First-principles data

- triclinic BiMnVO$_{5}$ (P-1, No. 2): r2SCAN+U shifted to the HSE06 gap calculated excess of the optical onset over the energy gap 0.02 eV, E$_{onset}$ (direct absorption, α = 10/μm) 2.54 eV, direct absorption coefficient at 589 nm 0.00 per μm, photovoltaic efficiency limit of a 0.5 μm film from direct optical transitions 16.2 %
- Li4PmDy3Se8 (R-3m): r2SCAN shifted to the HSE06 gap (remark: 4f levels left out) calculated excess of the optical onset over the energy gap 1.06 eV, E$_{onset}$ (direct absorption, α = 10/μm) 3.42 eV, direct absorption coefficient at 589 nm 0.00 per μm, photovoltaic efficiency limit of a 0.5 μm film from direct optical transitions 2.3 %